First-principles data

Calculations on a substitutional Mn impurity in carbon (C) in Fd$\bar{3}$m (charge +1, spin 1, about C3v symmetry, nucleus: Mn with 12 C at 1.77 to 2.56 Å, part of the defect and with the most spin) with HSE06 hybrid DFT (remark: transition-metal guests' couplings missed their lab check; the orbital term is left out, and may be large) yield a ⁵⁵Mn principal hyperfine coupling constant of smallest magnitude of -15.1 MHz, a ⁵⁵Mn principal hyperfine coupling constant of intermediate magnitude of -18.5 MHz, a largest-magnitude principal value of the ⁵⁵Mn hyperfine tensor of -18.5 MHz and a core contribution to the isotropic hyperfine coupling A_iso(⁵⁵Mn) of -273 MHz.